PBEsol on r2SCAN+rVV10 geometries gives an unsupported 6-cation-layer slab model of the (111) surface of cubic fluorite CeO2 (Fm-3m) (1×2 cell, bare, 2 La_Ce + 1 V_O per 102 Å² cell, dopants in the second cation layer) (remark: not checked against measurements) a solution energy (taking up hexagonal La2O3 and giving off fluorite CeO2) of 0.000 eV per La and a Δ(E_vac,near − E_vac,far) on doping (faces near to and far from the dopants) of -0.39 eV.
LDA on r2SCAN+rVV10 geometries gives a t-HfO2 (101) slab in vacuum (P42/nmc, 6 cation layers) (indexed on a 3.6 × 3.6 × 5.2 Å cell, with 2 H2O taken up on each face, doped with 1 La for Hf and 1 interstitial H per 45 Å² cell, dopants in the second cation layer at the face with the lower vacuum level before doping) (remark: not checked against measurements; the doped film is only metastable) a doping reaction energy (reactants: H2O and hexagonal La2O3, by-product: monoclinic HfO2) of 0.295 eV per La.